Calculated properties

* ZnScN (space group Amm2): DFT (r2SCAN) volume 13 Å³ per atom